Calculated properties

At the HSE level, Cs2NaAlCl6 (Fm-3m) shows a calculated minimum direct energy gap of 5.59 eV.
At the r2SCAN+rVV10 level, the Ba3AuN(211) surface (Pm-3m) (another cut) (remark: perhaps lowered by a distortion) shows a surface energy of 0.41 J m⁻².
At the VASP (HSE06 single points, Freysoldt) level, lone Zr in HfO2, 2 nm on 1.3 nm of SiO2 shows a binding energy Eb of 0.000 eV, a log₁₀ of the threshold voltage shift ΔVth in mV of -0.826, a log₁₀ JG (A cm⁻²) of -2.95 and a log10 of the random telegraph noise in µV of 1.96.
At the r²SCAN level, Ti5Sn3 (P6_3/mcm) shows a magnetic moment of 0.00 μ_B/atom.
At the VASP (PBE) level, Ga in Si(001) (strain +4%, Δμ_Br = −0.72 eV) shows a γ of 0.970 J m⁻², a clearing chemical potential of -0.990 eV, an absolute chemical potential offset from the nearest phase boundary of 0.20 eV and a ΔE_seg of -0.837 eV.
At the r²SCAN level, half-Heusler MgNiBi (F-43m) shows a magnetic moment of 0.00 μ_B/atom.
At the GGA-PBEsol level, a 2:1 mixed CH3/SiH3 monolayer on −2.5% strained Si(111) shows a reaction energy for surface grafting of 0.286 eV per site.
According to r²SCAN, the CaNiGe(001) surface (Pnma) (no spin) has a work function φ of 3.04 eV.
At the r2SCAN+rVV10 level, YPdPo (F-43m) shows a mass density of 8.72 g/cm^3, an energy above the convex hull of competing phases of 292 meV per atom, a cohesive energy of 4.60 eV per atom and an electronic DOS g(EF) of 0.75 per eV per atom.
According to HSE06 defect energies in mass action, SiC (polytype 4H, dopant Al, dopant concentration 10^18.9/cm³, growth temp. 1800 °C, anion share 0.8) (remark: in holes, at the solubility limit) has a log₁₀(doping limit/cm⁻³) of 18.61.
At the r²SCAN level, the neutral point defect V_O in Al5Ge2O4(AsO4)5 (P1) shows a vacancy-induced change in total magnetic moment of 0.00 μB.
According to r2SCAN+U, the neutral point defect V_O in NaNi3O6 (C2/m) has a vacancy-induced change in total magnetic moment of -2 μB.
At the r²SCAN level, CoAl3O6 (Pc) shows a formation energy per atom of -2.80 eV per atom.
At the r²SCAN level, Mg2Cu3Zn (R-3m) shows a cell volume per atom of 14.4 Å3/atom.
At the r2SCAN+rVV10 level, CeTh2O6 (Immm) shows a formation energy per atom of -4.08 eV per atom.
According to r2SCAN+rVV10, Sr3NPo (Pm-3m) has a cell volume per atom of 28.7 Å3/atom.